Calculations on hexagonal MoVS4 (P-6m2, #187) with rVV10 yield a formation energy of -0.98 eV per atom. With HSE06, we obtain for triclinic KCdSbBrF5 (P1, #1) a formation energy of -2.23 eV per atom.